The reaction O-H* + Ru(EtCp)2 → O-Ru(EtCp)* + EtCpH (Ru(EtCp)2 = bis(ethylcyclopentadienyl)ruthenium) at a full inhibitor layer of (dimethylamino)trimethylsilane (bound by SiMe3(NMe2) + H* → SiC3H9* + C2H7N; 3.1 per nm²) on OH-covered m-HfO2(-111) (terminal hydroxyls: 2.3 nm⁻², bridging hydroxyls: 2.3 nm⁻²) (cell footprint 1.31 nm², gas pressure set to 10 Pa) was studied in transition-state theory on r²SCAN+rVV10 (remark: not checked against measurements; crowded by its periodic images; from a constrained structure, not a true saddle; with estimated vibrations), where its log10 of the prefactor of the reaction from the adsorbed state in s⁻¹ (250 °C) equals 13.2 and its log10 of the rate constant of the reaction from the adsorbed state in s⁻¹ (250 °C) equals -45.4.
Within r²SCAN+rVV10, the reaction [C6H6N]* + Si2Cl6 → Cl* + [C6H6N]Si(SiCl3)Cl2 at a full inhibitor layer of aniline (bound by aniline → C6H6N* + ½ H2; 4.5 per nm²) on bare TiN(100) (1.78 nm² cell) (remark: not checked against measurements; its electronic state is in doubt; other bonds change too) is found to have a reaction energy (from the separated reactants to the adsorbed products) of -0.69 eV.